DFT results

With r²SCAN0, we obtain for TlBH4 (space group F-43m) an energy of formation of -0.09 eV/atom.